Calculated properties

PtAl2 (platinum dialuminide) [Fm-3m, #225], vacancy-mediated migration of Ir, on Al's site, paired with a vacancy of Al; r2SCAN (remark: not checked against measurements); solute–vacancy binding enthalpy at 0 K (positive when the pair is bound): 1.08 eV
R3m InGaZnO4 with Hf substituted for 4% of the Zn atoms (4.9×10²⁰ cm⁻³), crystal with Ga and Zn in separate layers, periodic array of neutral dopants, at the undoped r2SCAN lattice, no spin-orbit coupling; r2SCAN (remark: not checked against measurements); valence-band shift ΔEv relative to the undoped crystal, aligned at the host cores: -0.025 eV; spectral weight retained by the valence band edge: 84 %; Hf character of the VBM: 0.1 %; EC(doped) − EC(undoped) with the host cores aligned: -0.033 eV; band-unfolding weight of the CBM state: 99 %; hafnium character of the conduction band edge: 0.4 %
O vacancy with added 2 H near the interface of Hf0.5Zr0.5O2/SiO2 on Si(001), 0.1 Å into the amorphous Hf0.5Zr0.5O2 from interface 2, the first interface of SiO2 with Hf0.5Zr0.5O2; HSE06 (remark: one site in one model; the defect moves or rebonds away from this site; includes a wider rearrangement of the stack; a lower state of another sort isn't counted; a lower structure may be missing; not checked against measurements); energy released on binding 2 free H atoms at constant charge +2: 4.51 eV; binding energy of 2 H atoms with respect to free atoms, positive for bound, Fermi level at the Si valence-band edge: 4.51 eV; binding energy relative to 2 atomic H (positive if bound), Fermi level at the center of the Si bandgap: 5.17 eV
Mo (molybdenum) [Im-3m, #229], ordered substitutional alloy with Y occupying 1/16 of the Mo sites, neutral Mo15Y cell of symmetry Pm-3m, in tension along [100], other stresses relaxed; r2SCAN; E_strain at tensile strain ε = 15%: 258.4 meV atom⁻¹; E_strain at tensile strain ε = 17.5%: 314.4 meV atom⁻¹
HfSiO4 [I41/amd], Y on Hf's site next to interstitial H, charge 0, atom: Y with 8 O at 2.15 to 2.40 Å and 1 H at 2.53 Å, part of the defect; HSE06 ΔSCF on r2SCAN geometries (remark: such values missed their lab check, which had only other elements); Y 3d core-level shift with respect to Y_Hf in the -1 charge state: 0.53 eV
wurtzite AlN [P63mc], Ga on Al's site next to Zr on Al's site, charge 0, spin 1/2, about Cs symmetry, nucleus: Al with 4 N at 1.87 to 1.92 Å, 3.0 Å from the atom with the most spin; PBEsol on HSE06 geometries; ²⁷Al quadrupolar coupling constant: -2.61 MHz; atomic spin population (Voronoi partitioning): 0.016 electrons
3/4-ML F-covered GaN(0001) (ML = one F per top Ga) after uptake of 5.7 HF per nm², 1.05 nm² cell; r2SCAN+rVV10 (remark: a rebuilt layer, which a real surface needn't reach; from a provisional projection; the polar slab has an unscreened field); baseline mean ICOHP per surviving F–Ga back bond, prior to modification, surface F that goes on to bond 1 added H: -4.29 eV; mean ICOHP per intact F–Ga back bond in the modified surface, surface F carrying 1 added H: -4.53 eV
otherwise chlorine-covered, 2×1-reconstructed (001) surface of silicon, reaction Si3H8(g) → Si3H7* + H* (dissociative adsorption) at the two atoms of one dimer (bare Si and bare Si), 2.36 nm² cell; r2SCAN+rVV10 (remark: this method missed its lab check on barriers); E_act (adsorbed reactants → TS): 0.25 eV; ΔE‡ relative to separated reactants: -0.48 eV; activation energy of the backward reaction: 2.06 eV; overall activation energy (maximum energy increase from any state to any later state): 0.25 eV
hydroxylated wurtzite ZnO(0001) (5.6 bridging OH/nm²), surface O atom (bonded to H and 2 Zn; donating an H bond to O; 0.1 Å above the adsorbate-free surface's top heavy atom) beside intact adsorbed C2H4, coverage 0.92 per nm²; r2SCAN on r2SCAN+rVV10 geometries (remark: the slab has an unscreened polarization field; a bond of the surface opens); Q_Bader of O (ground state): -1.28 e; Bader charge of O with the core hole (hole charge included): -0.81 e
gas-phase protolysis Rh(C2H4)2(acac) + HBr → Rh(C2H4)2Br + Hacac, Hacac: acetylacetone (enol), acac: acetylacetonate; ωB97X-D3(BJ); 298 K reaction entropy at 1 bar: 55.4 J/(mol K); vibrational zero-point term in ΔrH: 9.9 kJ/mol
indium zinc oxide (amorphous, 1 In per 5 Zn), Zn atom (bonded to 4 O; 3.05 Å from the defect) at interstitial H (charge -1; as a hydroxyl; nearest metals Zn at 2.4 Å, Zn at 2.5 Å, Zn at 2.7 Å, Zn at 2.8 Å and In at 2.8 Å); r2SCAN (remark: such values missed their lab check; a learned potential made the glass; it may ionize in a larger cell; metals trap two of the electrons, and in HSE06 such forms are almost never as stable as charge +1; includes a lasting rearrangement of the glass); ⁶⁷Zn C_Q: -27.6 MHz; η (EFG): 0.09
gaseous Sr(C5Me5)2, name: bis(pentamethylcyclopentadienyl)strontium; binary-encounter-Bethe (BEB) theory on G0W0 levels//ωB97X-D3(BJ) (remark: not checked against measurements); total electron-impact ionization cross section at 50 eV: 57.9 Å²; total electron-impact ionization cross section at 70 eV: 59.9 Å²; total electron-impact ionization cross section at 100 eV: 57.2 Å²; total electron-impact ionization cross section at 200 eV: 44.3 Å²; total electron-impact ionization cross section at 500 eV: 25.5 Å²; total electron-impact ionization cross section at 1000 eV: 15.3 Å²